First-principles data

La$_{2}$TaNbO$_{2}$N$_{4}$ in Pmn2$_{1}$; r2SCAN with the gap of HSE06, with independent particles; max. principal RI (λ = 633 nm): 3.34
KBaIn$_{2}$Nb$_{4}$O$_{12}$ in R$\bar{3}$m; G₀W₀@r2SCAN; quasiparticle band narrowing at the Fermi energy (G₀W₀ on top of r²SCAN): -37 %; occupied bandwidth from G₀W₀ on top of r²SCAN: 7.82 eV; quasiparticle residue Z$_{F}$ at the Fermi surface in G₀W₀ starting from r2SCAN: 0.65
RaLaGaTiO6 in R3; r2SCANh; calculated energy band gap: 4.27 eV
InSi$_{2}$P in Pca2$_{1}$; r2SCAN+rVV10; mass density: 3.73 g/cm³; energy relative to competing phases: 43 meV per atom; E$_{coh}$ per atom: 4.09 eV/atom